First-principles data

reaction N2H4* → 2 NH2* on Ru(0001) precovered with 1.3 (EtCp) per nm², supercell area of 1.59 nm² | rev-vdW-DF2 (remark: this method missed its lab check on clean surfaces' barriers; the clean surface's cell may differ in width) | transition-state energy relative to that on the clean surface, both referenced to the gas phase 0.30 eV
elementary step HCOOH* → HCOO* + H* on Cl-covered Mo(110) with 8.9 preadsorbed Cl atoms per nm², supercell area of 1.12 nm² | RPBE//rev-vdW-DF2 (remark: the layer rearranges into a higher form than its reference, and a lower one may exist; it binds differently on the clean surface) | transition-state energy relative to that on the clean surface, both referenced to the gas phase 1.54 eV
reaction Rh(acac)3* → Rh(CH3C(O)CHC(CH2)O)(acac)2* + H* on Rh(111) precovered with 5.1 H per nm², 1.57 nm² cell, acac: acetylacetonate | RPBE//rev-vdW-DF2 | transition-state energy relative to that on the clean surface, both referenced to the gas phase 0.23 eV